Simulation summary

Formula & Symmetry & Method & Result \\
\hline
ScCuSSe & P3m1 & HSE06 hybrid DFT & calculated band gap Eg 1.72 eV \\
RbK3AuICl2 & Pm & r2SCAN meta-GGA & formation energy from the elements -1.61 eV atom⁻¹ \\
La-Ga-Al compound La4Ga2Al & R-3m & SevenNet-0 (machine-learned potential) & C44 8.02 GPa; ν_VRH 0.407; longitudinal wave velocity of the polycrystalline aggregate 2.880 km/s; polycrystalline shear wave velocity 1.138 km/s; ΘD (elastic) 122.9 K \\
SrLaCu2Sb2 (strontium lanthanum copper antimonide) & P-3m1 & DFT (PBEsol) & bulk modulus B0 65 GPa \\